First-principles data

We ran r2SCAN on the neutral point defect H_i in HfTaC2 [R-3m, rhombohedral] (supercell size: 28 atoms) and found that its density of states within about 0.4 eV of the Fermi level is 0.249 states/eV per atom. We ran LDA on Fe substituting for Ru in ThRu2B2 [Fddd] (25% Fe) and found that its density of states within about 0.4 eV of the Fermi level is 0.414 states/eV per atom. When ordered Hf0.5Ti0.5N [P4/nmm, tetragonal] is calculated with r2SCAN, the density of states within about 0.4 eV of the Fermi level is 0.364 states/eV per atom. When the point defect Sn_Sb in CuPt-ordered GaAs0.5Sb0.5 [R3m, rhombohedral] (14.3% Sn doping) is calculated with PBEsol, the density of states within about 0.4 eV of the Fermi level is 0.143 states/eV per atom. When MnFe7N2 [P4/mmm, tetragonal] is calculated with PBE, the density of states within about 0.4 eV of the Fermi level is 1.001 states/eV per atom, the spin polarisation near the Fermi level is -39.71 % and the largest spin moment on one atom is 3.607 μB. We ran RPBE on NbSi7C8 [P3m1, trigonal] and found that its density of states within about 0.4 eV of the Fermi level is 0.125 states/eV per atom. When the point defect Sn_Al in ordered Ga0.5Al0.5P0.5Sb0.5 [R3m, rhombohedral] (substitution level 1/7) is calculated with PBEsol, the density of states within about 0.4 eV of the Fermi level is 0.131 states/eV per atom. When the neutral point defect Co_Ir in IrCoNiSi6 [Imm2, orthorhombic] (supercell size: 36 atoms) is calculated with PBEsol, the density of states within about 0.4 eV of the Fermi level is 0.259 states/eV per atom. We ran LDA on the point defect Si_Al (next to 6 Al, 3 Cu and 3 Rh) in RhCu2Al2 [R3m, rhombohedral] (25% Si doping) and found that its density of states within about 0.4 eV of the Fermi level is 0.456 states/eV per atom. When a neutral O vacancy (next to 3 Nb and 1 Zr) in HfZrNb2O8 [Pm] (24-atom cell) is calculated with PBEsol, the density of states within about 0.4 eV of the Fermi level is 0.400 states/eV per atom. We ran PBEsol on the point defect Bi_V in rutile VO2 (25% Bi doping) and found that its density of states within about 0.4 eV of the Fermi level is 0.431 states/eV per atom, its spin polarisation near the Fermi level is 76.66 %, its net spin moment of the cell is 2.007 μB and its largest spin moment on one atom is 0.833 μB. We ran WC on the point defect W_Nb in D019 NbCo3 (substitution level 1/6) (remark: doubtful: the average over energy may be far from the value at the Fermi level itself, and can even change the other way) and found that its density of states within about 0.4 eV of the Fermi level is 1.060 states/eV per atom. We ran LDA on CoAl [P213, cubic] and found that its density of states within about 0.4 eV of the Fermi level is 0.903 states/eV per atom. We ran LDA on the point defect Ag_Cd in Cd2Al5 [I4/mmm, tetragonal] (substitution level 1/10) and found that its density of states within about 0.4 eV of the Fermi level is 0.377 states/eV per atom. When a neutral Ca vacancy in CaCuO2 [P4/mmm] (32-atom cell) is calculated with r2SCAN, the density of states within about 0.4 eV of the Fermi level is 0.257 states/eV per atom. When the point defect W_Nb in NbSSe [P-3m1, trigonal] (substitution level 1/8) is calculated with LDA (remark: doubtful), the density of states within about 0.4 eV of the Fermi level is 0.639 states/eV per atom. When the point defect Ti_Nb in delta′-NbN [P63/mmc, hexagonal] (25% Ti doping) is calculated with PBE, the density of states within about 0.4 eV of the Fermi level is 0.321 states/eV per atom. We ran r2SCAN on BaAlGe [P-6m2] and found that its density of states within about 0.4 eV of the Fermi level is 0.485 states/eV per atom. We ran PW91 on Mg3ZnSe2S2 [P4/mmm] (remark: doubtful) and found that its density of states within about 0.4 eV of the Fermi level is 0.043 states/eV per atom. When RuRh2Co3 [P3m1, trigonal] is calculated with PBEsol, the density of states within about 0.4 eV of the Fermi level is 1.196 states/eV per atom, the spin polarisation near the Fermi level is -15.14 % and the largest spin moment on one atom is 1.821 μB. When NbMoS4 [P-6m2, hexagonal] is calculated with r2SCAN (remark: doubtful: the average over energy may be far from the value at the Fermi level itself, and can even change the other way), the density of states within about 0.4 eV of the Fermi level is 0.359 states/eV per atom. We ran PBE on the point defect Sn_Al in Cu3Al [P4/mmm, tetragonal] (substitution level 1/8) and found that its density of states within about 0.4 eV of the Fermi level is 0.295 states/eV per atom. When ordered W0.8Mo0.2N [P-6m2, hexagonal] is calculated with rev-vdW-DF2, the density of states within about 0.4 eV of the Fermi level is 0.548 states/eV per atom. We ran r2SCAN on ordered CrMo0.75W0.25N2 [P-3m1, trigonal] (remark: doubtful) and found that its density of states within about 0.4 eV of the Fermi level is 0.631 states/eV per atom. When Fe3O4 (Fd-3m) is measured, the ordered moment is 3.6 μB (single crystal, for Fe, 298 K, B (octahedral) site, possibly 1.2% Ti, room temperature uncertain). We ran PBEsol on magnetite (Fe3O4) and found that its density of states within about 0.4 eV of the Fermi level is 0.495 states/eV per atom, its spin polarisation near the Fermi level is -65.43 % and its largest spin moment on one atom is 3.481 μB. We ran PBE on the neutral point defect V_In in Ni3InBi [P-6m2, hexagonal] (supercell size: 30 atoms) and found that its density of states within about 0.4 eV of the Fermi level is 0.785 states/eV per atom. When the neutral point defect C_i in tr3-CaSi2 (48-atom supercell at -1.2% (0001) epitaxial strain) is calculated with PBEsol, the density of states within about 0.4 eV of the Fermi level is 0.211 states/eV per atom. We ran TPSS on the point defect Ti_Hf (next to 1 C and 5 N) in Hf2ZrCN2 [I4mm, tetragonal] (25% Ti doping) and found that its density of states within about 0.4 eV of the Fermi level is 0.285 states/eV per atom. We ran r2SCAN on the point defect S_P (3-fold site) in Al5BN4P2 [P3m1, trigonal] (substitution level 1/8) and found that its density of states within about 0.4 eV of the Fermi level is 0.146 states/eV per atom. When the point defect Ru_Ir in Mn2IrCoGe2 [P-6m2, hexagonal] (substitution level 1/6) is calculated with r2SCAN, the density of states within about 0.4 eV of the Fermi level is 0.491 states/eV per atom, the spin polarisation near the Fermi level is -13.45 %, the net spin moment of the cell is 47.71 μB and the largest spin moment on one atom is 3.516 μB. We ran PBEsol on the neutral point defect Al_In in InAl3C3 [P-6m2, hexagonal] (supercell size: 28 atoms) and found that its density of states within about 0.4 eV of the Fermi level is 0.233 states/eV per atom. We ran optB88-vdW on the point defect I_Te in WTiSe2Te2 [P-6m2, hexagonal] (substitution level 1/8) and found that its density of states within about 0.4 eV of the Fermi level is 0.265 states/eV per atom.